First-principles data

r2SCAN+U run on tetragonal F5IrTi (space group P4/mmm) finished: calculated bandgap = 0.00 eV
r2SCAN run on MgMnPd2 (space group Pmma) finished: G = 48 GPa, modulus of elasticity in tension = 128 GPa